DFT results

Formula	Symmetry	Functional	Result
RbInClF3	Cmcm, no. 63	DFT-r2SCAN	atomic volume 22 Å^3/atom
Tl2PdI4	P4/mmm, no. 123	r²SCAN+rVV10	formation energy from the elements -0.5 eV/atom
BaZrCl6	R-3, no. 148	r²SCAN+rVV10	maximum phonon frequency ω_max at the Gamma point (no NAC) 329 cm^-1; Raman shift of the strongest line from 120 to 400 cm⁻¹ 169 cm^-1; Raman efficiency of the most intense line between 120 and 400 cm⁻¹ 208.1 10⁻⁹ per cm and steradian; total Raman scattering efficiency in the 120–400 cm⁻¹ range (excluding LO modes) 450.8 10⁻⁹ per cm and steradian; Raman area ratio A_peak/A_total (strongest peak within 120–400 cm⁻¹ over full spectrum) 43 %
LiPtSi4	I4/mcm, no. 140	DFT-r2SCAN	D_calc 6.07 g/cm^3; cohesive energy 4.46 eV/atom; total DOS at the Fermi energy 0.367 per eV per atom
ZrPdAs	Pnma, no. 62	DFT-r2SCAN	vF (rms) 2.93 10⁵ m/s; maximum-to-minimum plasma frequency ratio 1.31
Th3Al3Si	Imm2, no. 44	DFT-r2SCAN	atomic volume 25 Å^3/atom
CsTaF6	Cmmm	DFT-HSE06	theoretical band gap 8.7 eV
La6MoO12	R-3	DFT-r2SCAN	formation energy from the elements -3.4 eV/atom
CsIClF	P21/m	DFT-HSE06	theoretical direct gap Eg^dir 3.91 eV
3R-ZrCl2	R3m	rev-vdW-DF2	D_calc 4.21 g/cm^3; signed distance to the hull of all other phases (positive above) -110 meV/atom
Li2Mg3Si2	R3m, no. 160	DFT-HSE06	theoretical band gap 0.4 eV
CsAgO2	Cmcm, no. 63	DFT-PBEsol	magnetic moment 0.0 μB/atom